Calculated properties

- La5Si3 (space group I4/mcm): LDA lattice constant a 7.869 Å, lattice constant c 13.379 Å; vs measured: a = 7.95, c = 14.04 Å (Cr5B3 type)
- α-KLuW: PBE+D3 (remark: without LO-TO splitting) highest zone-center phonon frequency 913 cm-1